Formula, Space group, Case, Method, Remark, Result
ordered Zr0.75Ti0.25Se2, Cmmm, -, r2SCAN meta-GGA, -, atomic volume 25.8 Å^3/atom
Cr2TiVN4, Cm, -, DFT (PBEsol), -, "⟨dNN⟩ (V site, 6-fold coordination) 2.056 angstrom"
ordered AlP0.4As0.4Sb0.2, C2, -, TASK, -, calculated bandgap 2.16 eV
Fe2PtNiN, P4/mmm, -, rVV10, -, net magnetization 1.23 μB per atom
ZrVS2Se2, P-3m1, -1% (0001) biaxial strain, rev-vdW-DF2, -, net magnetization 0.15 μB per atom
TaNbPt, Fmmm, -, r2SCAN-L, doubtful: it includes the strain energy of another functional's geometry, E_f -0.38 eV per atom
V6WFe, Amm2, -0.5% (001) biaxial strain, HSE06 hybrid DFT, -, DOS within ~0.2 eV of EF 0.720 states/eV per atom; energy difference ΔE with respect to the unstrained lattice 0.649 meV/atom; mean biaxial stress (tension positive) -1.651 GPa
C14H14N4O6, P-1, under an applied pressure of 6 GPa, HSE06+D3(BJ), -, calculated bandgap 3.36 eV